α-cristobalite SiO2(101) surface with 4.9 NH2 groups per nm², HfCl4 adsorbed, 1.63 nm² periodic slab model by r2SCAN+rVV10 (remark: not checked against measurements; the slab has a lower form; the surface is metastable, as it has a lower form) -> molecular adsorption energy (negative if bound) -1.72 eV